Calculated properties

* clean (1̄11) face of HfO₂ in the monoclinic phase, Cl atom (in ClMoO2; bonded to Mo) of the adsorbed product of the step MoO2Cl2 → MoO2Cl* + Cl*, coverage 0.76 per nm²: r2SCAN ΔSCF on r2SCAN+rVV10 geometries (remark: its lab check passed, but had no case like this; the product may have lower forms) EB(Cl 2p3/2) (adsorbate-free surface E_vac = 0, calibrated to one experimental line) 204.92 eV
* pristine Cu(111), Cl atom (in Cl3MoO; bonded to Mo) of reacted MoOCl4 (split into Cl3MoO (on Cu) and Cl (on Cu)), coverage 1.14 per nm²: RPBE ΔSCF on r2SCAN+rVV10 geometries (remark: its lab check passed, but had no case like this; other products may be lower; a charge-transfer final state, so the main line may lie higher) Cl 2p3/2 core-level binding energy (CLBE, Fermi-level reference, aligned to one measured peak) 197.77 eV
* AlN(0001) with 0.75 ML NH₂ and 0.25 ML NH₃ together capping every top Al atom, Cl atom (bonded to Al of the surface; accepting 4 H bonds from N) of reacted Si2Cl6 (split into Cl5H2NSi2 (with NH2 from the slab, with no bond to the surface) and Cl (on Al)), coverage 1.00 per nm²: HSE06 ΔSCF on r2SCAN+rVV10 geometries (remark: its lab check passed, but had no case like this; the slab has an unscreened polarization field; the slab's own field lowers the top's lines by roughly 0.55 eV against the substrate's; other products may be lower) EB(Cl 2p3/2) (adsorbate-free surface E_vac = 0, calibrated to one experimental line) 202.91 eV
* Mo(110) slab with a p(2×1) array of O adatoms in threefold-coordinated hollows (½ monolayer), Cl atom (in Cl4Mo; bonded to Mo; one of 2 alike) of reacted MoCl5 (split into Cl4Mo (on Mo and O) and Cl (on Mo)), coverage 0.89 per nm²: RPBE ΔSCF on r2SCAN+rVV10 geometries (remark: its lab check passed, but had no case like this; other products may be lower) Cl 2p3/2 core-level binding energy (CLBE, Fermi-level reference, aligned to one measured peak) 197.62 eV
* bare CoSi2(111), ending in a Si-Co-Si trilayer, Cl atom (bonded to Ta, and to Si of the surface; one of 2 alike) of intact adsorbed TaCl5, coverage 0.91 per nm²: PBEsol ΔSCF on r2SCAN+rVV10 geometries (remark: its lab check passed, but had no case like this; at best metastable, as a reacted form is lower) Cl 2p3/2 core-level binding energy (CLBE, Fermi-level reference, aligned to one measured peak) 198.99 eV
* Ir(111)-(2×2)-O (θ = 1/4, fcc sites), Cl atom (bonded to Hf; one of 2 alike) of intact adsorbed HfCl4, coverage 0.98 per nm²: PBEsol ΔSCF on r2SCAN+rVV10 geometries (remark: its lab check passed, but had no case like this) Cl 2p3/2 core-level binding energy (CLBE, Fermi-level reference, aligned to one measured peak) 198.03 eV
* clean NiSi(010) (Pnma setting, b the shortest axis), Cl atom (bonded to Sn, and to Si of the surface; one of 2 alike) of intact adsorbed SnCl4, coverage 0.89 per nm²: r2SCAN ΔSCF on r2SCAN+rVV10 geometries (remark: its lab check passed, but had no case like this; the thin slab distorts; the surface is metastable, as it has a lower form; partly dissociated, with a bond stretched by over 18%; at best metastable, as a reacted form is lower) Cl 2p3/2 core-level binding energy (CLBE, Fermi-level reference, aligned to one measured peak) 199.04 eV
* gaseous germanium tetrachloride (GeCl4), Cl atom (bonded to Ge; one of 4 alike), isolated molecule: r2SCAN ΔSCF on r2SCAN+rVV10 geometries Cl 2p3/2 binding energy (referenced to the vacuum level, calibrated to one measured line) 206.52 eV, Cl 2p3/2 binding energy shift relative to Cl bonded to H in gas-phase HCl -0.87 eV, initial-state component of the Cl 2p3/2 binding energy shift with respect to Cl bound to H in gaseous HCl 0.51 eV, final-state contribution to the Cl 2p3/2 core-level shift relative to Cl bonded to H in gas-phase HCl -1.38 eV
* clean RuAl(110), Cl atom (bonded to Hf, and to Ru of the surface; one of 4 alike) of intact adsorbed HfCl4, coverage 1.00 per nm²: r2SCAN ΔSCF on r2SCAN+rVV10 geometries (remark: its lab check passed, but had no case like this; at best metastable, as a reacted form is lower) Cl 2p3/2 core-level binding energy (CLBE, Fermi-level reference, aligned to one measured peak) 198.70 eV
* p(2×2) asymmetric-dimer reconstruction of clean Si(100), Cl atom (bonded to Si of the surface; one of 2 alike) of reacted WOCl4 (split into Cl2OW (on Si) and 2 × Cl (on Si)), coverage 0.85 per nm²: PBEsol ΔSCF on r2SCAN+rVV10 geometries (remark: its lab check passed, but had no case like this; other products may be lower) EB(Cl 2p3/2) (adsorbate-free surface E_vac = 0, calibrated to one experimental line) 203.99 eV
* α-Al₂O₃ (0001) (hydroxylated, bridging OH: 15.3 nm⁻²), Cl atom (in Cl4Ta; bonded to Ta; accepting an H bond from O; one of 4 alike) of the adsorbed product of the step O-H* + TaCl5 → O-TaCl4* + HCl, coverage 0.73 per nm²: HSE06 ΔSCF on r2SCAN+rVV10 geometries (remark: its lab check passed, but had no case like this; the product may have lower forms) EB(Cl 2p3/2) (adsorbate-free surface E_vac = 0, calibrated to one experimental line) 202.46 eV
* dried amorphous SiO2, with strained, exposed Si and 1.4 free OH per nm², Cl atom (bonded to Mo; Cl-Mo 2.30 Å; one of 2 alike) of intact adsorbed MoOCl4, coverage 0.69 per nm²: r2SCAN ΔSCF on r2SCAN+rVV10 geometries (remark: its lab check passed, but had no case like this; one small patch, and a learned potential made the glass; the surface is metastable, as it has a lower form; at best metastable, as a reacted form is lower; less sure, as electrons probably drifted into a level that the hole pulls down) EB(Cl 2p3/2) (adsorbate-free surface E_vac = 0, calibrated to one experimental line) 205.46 eV
* adsorbate-free β-Si₃N₄(0001), Cl atom (bonded to Hf) of intact adsorbed HfCl4, coverage 0.67 per nm²: r2SCAN ΔSCF on r2SCAN+rVV10 geometries (remark: its lab check passed, but had no case like this; the surface is metastable, as it has a lower form; partly dissociated, with a bond stretched by over 18%) EB(Cl 2p3/2) (adsorbate-free surface E_vac = 0, calibrated to one experimental line) 203.77 eV
* (2×2)-O/Ru(0001) (0.25 ML, hcp hollow), Cl atom (bonded to 3 Ru of the surface) of reacted BCl3 (split into BCl2 (on O and Ru) and Cl (on Ru)), coverage 0.99 per nm²: PBEsol ΔSCF on r2SCAN+rVV10 geometries (remark: its lab check passed, but had no case like this; other products may be lower) Cl 2p3/2 core-level binding energy (CLBE, Fermi-level reference, aligned to one measured peak) 198.90 eV
* bare Al(111), Cl atom (bonded to Ti, and to Al of the surface; one of 2 alike) of intact adsorbed TiCl4, coverage 0.91 per nm²: RPBE ΔSCF on r2SCAN+rVV10 geometries (remark: its lab check passed, but had no case like this) Cl 2p3/2 core-level binding energy (CLBE, Fermi-level reference, aligned to one measured peak) 198.82 eV
* amorphous InGaZnO4 with 6.9 OH per nm², Cl atom (bonded to Zn of the surface; accepting an H bond from O) of reacted GaCl3 (split into Cl2Ga (on O) and Cl (on Zn)), coverage 0.86 per nm²: HSE06 ΔSCF on r2SCAN+rVV10 geometries (remark: its lab check passed, but had no case like this; one small patch, and a learned potential made the glass; the surface is metastable, as it has a lower form; other products may be lower) EB(Cl 2p3/2) (adsorbate-free surface E_vac = 0, calibrated to one experimental line) 203.11 eV